DFT results

| formula | space group | theory | result |
|---|---|---|---|
| Tl9GdTe6 | No. 87 | r2SCAN+rVV10 | single-crystal elastic constant C16 1.3 GPa |
| Y2TiNbGe2 | P-4m2 | r²SCAN | single-crystal elastic constant C11 150 GPa; single-crystal elastic constant C12 93.5 GPa; single-crystal elastic constant C13 55.8 GPa; single-crystal elastic constant C33 177 GPa; single-crystal elastic constant C44 65.2 GPa; single-crystal elastic constant C66 85.5 GPa |